CdZnHg2STe3 [Amm2]; DFT (r2SCAN); mean nearest-neighbour (NN) distance of zinc for a coordination number of 4 2.637 Å
CdZnSb4 [Pc]; hybrid DFT (HSE06); mean nearest-neighbour (NN) distance of zinc for a coordination number of 4 2.693 Å; mean nearest-neighbour (NN) distance of cadmium for a coordination number of 4 2.828 Å
CdZn5MgO7 [Cm]; DFT (r2SCAN); mean nearest-neighbour (NN) distance of zinc for a coordination number of 4 1.977 Å; mean nearest-neighbour (NN) distance of cadmium for a coordination number of 4 2.182 Å
AlCdZnNaSe3S [P1]; DFT (r2SCAN); mean nearest-neighbour (NN) distance of zinc for a coordination number of 4 2.445 Å
ZnMgSe2 [Cm]; DFT (r2SCAN); mean nearest-neighbour (NN) distance of zinc for a coordination number of 4 2.468 Å
ZnNaCsO2 [C2/c]; DFT (r2SCAN); mean nearest-neighbour (NN) distance of zinc for a coordination number of 4 2.016 Å
HgZn3S3Se [Pm]; hybrid DFT (HSE06); mean nearest-neighbour (NN) distance of zinc for a coordination number of 4 2.395 Å
HgZnSe2 [Cm]; DFT (r2SCAN); mean nearest-neighbour (NN) distance of zinc for a coordination number of 4 2.466 Å
Cd2Zn2STe3 [C2]; DFT (r2SCAN); mean nearest-neighbour (NN) distance of zinc for a coordination number of 4 2.578 Å; mean nearest-neighbour (NN) distance of cadmium for a coordination number of 4 2.765 Å
HfZn2O4 [C2/m]; DFT (r2SCAN); mean nearest-neighbour (NN) distance of zinc for a coordination number of 4 1.971 Å
Zn3MgSTe3 [Pm]; hybrid DFT (HSE06); mean nearest-neighbour (NN) distance of zinc for a coordination number of 4 2.603 Å
ZnMgCd4Se5Te [Cm]; hybrid DFT (HSE06); mean nearest-neighbour (NN) distance of zinc for a coordination number of 4 2.557 Å; mean nearest-neighbour (NN) distance of magnesium for a coordination number of 4 2.657 Å